a pseudomorphic Al film on the bare Ti-terminated TiN(111) surface was studied in GGA-PBEsol (remark: the same calculation in r2SCAN+rVV10 missed its lab check on wetting; the slab's magnetism may be an artefact), where its energy per atom to add monolayer 1 from the unstrained bulk metal (negative if it wets) equals -0.90 eV, its energy per atom to add monolayer 2 from the unstrained bulk metal equals -0.06 eV, its energy per atom to add monolayer 3 from the unstrained bulk metal equals 0.02 eV, its change in surface energy from the first monolayer, against the bulk metal equals -1.87 J/m² and its binding energy per atom of the first monolayer against free atoms (positive if bound) equals 4.71 eV.
Within r2SCAN+rVV10, the reaction butanal → C4H7O* + H* (by C-H scission) on Cu2O(100) with 5.6 bridging OH per nm² (a model of copper's native oxide) (1.43 nm² cell) (remark: not checked against measurements) is found to have a reaction energy (from the separated reactants to the adsorbed products, with the surface annealed) of -0.46 eV.
Within B3LYP-D4/C-PCM with no outer waters, [CaCl(OH)(H2O)5] in water (distorted pentagonal bipyramidal, singlet) is found to have a bond length from Ca to Cl of 2.691 Å, a shortest bond length from Ca to water of 2.410 Å, a longest bond length from Ca to water of 2.535 Å and a bond length from Ca to hydroxide of 2.414 Å.
Within r²SCAN, a Zn atom (bonded to 4 O; 3.84 Å from the defect) at an O vacancy (charge +2; the missing O was bonded to 2 In and 1 Ga; nearest metals In at 2.4 Å, Ga at 2.5 Å, In at 2.6 Å, Ga at 3.2 Å and In at 3.4 Å) in low-density a-InGaZnO4 (ρ = 5.24 g/cm³) (remark: such values missed their lab check; a learned potential made the glass) is found to have a quadrupole coupling C_Q of ⁶⁷Zn of 24.4 MHz and a field-gradient asymmetry η of 0.48.
The reaction MoO2Cl* + H2 → MoHOCl(OH)* on AlN(0001) terminated by 75% Al-NH2 and 25% Al-NH3, following the surface step N-H(s) + MoO2Cl2 → N-MoO2Cl(s) + HCl (supercell area of 1.00 nm²) was studied in ωB97M-V//r2SCAN+rVV10 (remark: not checked against measurements; the polar slab has an unscreened field; the precursor's own reaction is doubtful; the reference surface relaxed to a lower form), where its activation barrier (from the adsorbed state) equals 1.75 eV, its transition-state energy (relative to the separated reactants) equals 1.64 eV and its reaction energy (from the separated reactants to the adsorbed products) equals 0.56 eV.
Within HSE, the point defect Sn(Li) in ferroelectric lithium niobate (each chemical potential set to the energy per atom of the pure element) (remark: not checked against measurements) is found to have a formation energy with Fermi level in mid gap of 0.35 eV, a most stable charge with Fermi level in mid gap of 3 e, a formation energy with Fermi level at valence band top (charge +3) of -7.50 eV and a formation energy with Fermi level at valence band top (charge +1) of 0.85 eV.
Within a mean-field microkinetic model on r2SCAN+rVV10//rev-vdW-DF2 (worse than guessing on published processes), RuAl deposition by thermal ALD with successive exposures of aluminum-terminated RuAl(100) to Ru(C5H7O2)3, AlCl3 and H2 (doses: 10 Pa for 2 s then 100 Pa for 10 s then 100 Pa for 10 s, with 5 s purges, acac: acetylacetonate) (remark: this model missed its lab check; the model has no sink for the precursor's carbon, so any that stays limits growth; saturation is unsure, as dense layers rebuild the surface; no growth of RuAl, with solid C favoured; that may be false, as this functional puts deposition too far uphill; not yet steady) is found to have a net Al growth per cycle (100 °C) of 0.00 atoms/nm², a net Ru growth per cycle (100 °C) of 0.0071 atoms/nm², a net Al growth per cycle (200 °C) of 0.00 atoms/nm² and a net Ru growth per cycle (200 °C) of 0.00 atoms/nm².
Within rev-vdW-DF2//r2SCAN+rVV10, the reaction O-[C3H9Si]* + Ru(dmpd)2 → O-Ru(dmpd)* + [C3H9Si]dmpd (Ru(dmpd)2 = bis(2,4-dimethylpentadienyl)ruthenium) at a full inhibitor layer of (dimethylamino)trimethylsilane (bound by SiMe3(NMe2) + H* → SiC3H9* + C2H7N; 0.7 per nm²) on methylated amorphous SiO2 as a model for SiOCH, with 2.8 Si–CH3 nm⁻² and 1.4 OH nm⁻² (supercell area of 1.45 nm²) (remark: not checked against measurements; from a constrained structure, not a true saddle; one patch of a glass that a learned potential made; the slab may have a lower form) is found to have a transition-state energy (relative to the separated reactants) of 2.34 eV and an activation barrier (from the adsorbed state) of 2.96 eV.